tetragonal Bi4ZnCdS8 in I-4, No. 82
functional: PET-OMAD-S (machine-learned potential)
V/N: 26 Å3/atom

ZrSeTe, Bi atom occupying a Te lattice site in a sheet, doped with 25% bismuth, biaxially strained in-plane by -2%
functional: PBE
density of electronic states g(E) within roughly 0.4 eV on either side of the Fermi level: 0.385 states/eV per atom

WC-type niobium nitride, (11-20) surface, t_film = 7.3 Å
functional: PBEsol
density of electronic states g(E) within roughly 0.2 eV on either side of the Fermi level: 0.551 states/eV per atom

hexagonal MoRu3 in P6_3/mmc, No. 194, (0001) surface, t_film = 6.5 Å
functional: PET-MAD-S 1.6 (machine-learned potential)
surface formation energy: 2.7 J/m²

Hf2ZrTi2S10 in C2, sheet, 1 layer
functional: rev-vdW-DF2
directional harmonic mean hole mass ⟨1/m_h*⟩⁻¹: 0.210 m₀

monoclinic IrRh5 in C2/m, No. 12
functional: PBE
density of electronic states g(E) within roughly 0.2 eV on either side of the Fermi level: 1.309 states/eV per atom

rhombohedral BiAsSeTe2 in R3m, No. 160, P atom occupying a Se lattice site, x_P = 14.3%
functional: PBE+D3(BJ)
calculated highest occupied to lowest unoccupied eigenvalue gap: 0.000 eV

orthorhombic TiMn2Sn in Ama2, No. 40, (1 0 0) surface, t_film = 4.4 Å
functional: MACE-MPA-0 (machine-learned potential)
surface formation energy: 1.2 J/m²

orthorhombic Li2AlGaO4 in C222_1, No. 20
functional: PBE
mean bond length at the Ga site for 4-fold coordination: 1.869 angstrom

fluorite-type platinum dialuminide in Fm-3m, No. 225, (1 1 0) surface, t_film = 8.3 Å
functional: r²SCAN
work function: 4.5 eV

gallium-I, substitutional Si atom, substitution level 1/32
functional: PBEsol
remark: doubtful
density of electronic states g(E) within roughly 0.4 eV on either side of the Fermi level: 0.239 states/eV per atom

SiSe2 in I-42d, (110) surface, 10.6 Å film
functional: r²SCAN
remark: doubtful: it includes the strain energy of another functional's geometry
surface formation energy: 0.5 J/m²

LiLaSnP2 in Pmmm
functional: revPBE
density of electronic states g(E) within roughly 0.4 eV on either side of the Fermi level: 0.313 states/eV per atom

Ga4SeS3 in P3m1, Br substituting for Se, under -2.4% of biaxial strain in the (0001) plane, 1 in 4
functional: PBE+D3(BJ)
remark: doubtful
substitution energy: 0.8 eV

hexagonal tungsten disulfide in P6_3/mmc, No. 194
functional: r2SCAN+rVV10
calculated minimum direct energy gap: 1.962 eV
observed: smallest direct gap 1.98 eV (300 K, A exciton transition energy, exciton binding not added)

monoclinic AgCu4Al5 in C2/m, No. 12, neutral Cu vacancy (11-fold site), relative to the pure elements, supercell of 30 atoms
functional: PBEsol
remark: doubtful: it includes the strain energy of another functional's geometry
formation enthalpy: 1.1 eV

TaW3S8 in Pmm2, neutral W vacancy (site 2 of 3), 24-atom cell, from the pure elements
functional: r2SCAN+rVV10
remark: doubtful: it includes the strain energy of another functional's geometry
formation enthalpy: 6.6 eV

hexagonal Ti6CSi2 in P-62m, No. 189
functional: PBE
V/N: 14 Å3/atom

orthorhombic MnNiP in Pnma, No. 62, (0 1 0) surface, t_film = 5.2 Å
functional: PET-OMat-S (machine-learned potential)
surface formation energy: 1.7 J/m²

orthorhombic NbWTi2O8 in Immm, No. 71, (0 0 1) surface, t_film = 10.2 Å
functional: r²SCAN
surface formation energy: 0.9 J/m²

alpha-iron, (1 1 1) surface, t_film = 11.3 Å
functional: PBEsol
surface formation energy: 3.2 J/m²
observed: Fe (α (bcc), Im-3m): mean surface energy 2.2 J/m²

orthorhombic HfTiVN3 in Imm2, No. 44, (0 1 0) surface, t_film = 4.4 Å
functional: r²SCAN
remark: doubtful: it includes the strain energy of another functional's geometry
surface formation energy: 1.6 J/m²

Mg8ZnCdO10 in R-3m
functional: SevenNet-l3i5 (machine-learned potential)
Voigt–Reuss–Hill shear modulus: 83.96 GPa
VRH-averaged elastic modulus E: 211.4 GPa
elastic modulus C11: 269.1 GPa
elastic modulus C12: 87.97 GPa
elastic modulus C13: 77.79 GPa
elastic modulus C33: 291.9 GPa

tetragonal TaRuCo2 in P4/mmm, No. 123
functional: PBEsol
unit-cell parameter a: 3.697 angstrom
c: 3.664 angstrom